Within PBEsol, InGaAlP3 (P3m1) (+2% biaxial strain in the (0001) plane) is found to have a cell volume per atom of 22.6 Å^3/atom.